Pt2Cu, film, in (0001) orientation,, thickness ≈ 13 Å, Ni substituted for the outermost Pt by HSE12 (remark: doubtful) → magnetic moment 0.4 μB per atom
FeRhPdZn in F-43m, (110) surface, 4.2 Å film by DFT (PBEsol) → magnetic moment 1.0 μB per atom
UCoGe in Pnma by PBEsol+SOC → magnetic moment 0.3 μB per atom [observed: saturation moment per atom 0.013 μB (approximate, spontaneous, extrapolated to zero field, well below superconducting transition, Arrott plot)]
GdScSb in P4/nmm by rMS-RPBEl → magnetic moment 2.4 μB per atom
EuRh2Ge2 in I4/mmm, (1 0 0) surface plane, slab thickness = 4.1 Å by HSEsol → magnetic moment 1.4 μB per atom
NaFeGe2O6 in C2/c, (0 0 1) surface plane, slab thickness = 10.5 Å by r2SCAN meta-GGA (remark: not the ground state) → magnetic moment 0.5 μB per atom
CrPd8 in I4/mmm by SOGGA (remark: not the ground state) → magnetic moment 0.2 μB per atom
Mn2Sn3O8 in C2/m by WC → magnetic moment 0.8 μB per atom
NiAu, film, in (001) orientation,, thickness ≈ 14 Å, Ag substituted for the outermost Au by HSE06 hybrid DFT → magnetic moment 0.4 μB per atom
Co2V2O7 in C2/m, (0 1 0) surface plane, slab thickness = 12.7 Å by DFT (PBEsol) → magnetic moment 0.5 μB per atom
Mn2Ga2Si, film, in (0001) orientation,, ca. 10 Å thick, in the ordered crystal's own setting by DFT (PBEsol) → magnetic moment 0.8 μB per atom
FeSi2, (110) film, about 8 Å thick, with Mn for the outermost Fe by r2SCAN meta-GGA → magnetic moment 0.7 μB per atom
Mn4Al3GaGe4 in I4mm by r2SCAN meta-GGA → magnetic moment 0.8 μB per atom
CoGaGe in P4/nmm, (1 0 0) surface plane, slab thickness = 3.9 Å by DFT-LDA (remark: doubtful) → magnetic moment 0.0 μB per atom
Na2Li2NpO5 in Cm, (010) surface, 9.0 Å film by HSE12s → magnetic moment 0.1 μB per atom
VAlO3 in P2_1/m by r2SCAN+D3(BJ) (remark: not the ground state) → magnetic moment 0.4 μB per atom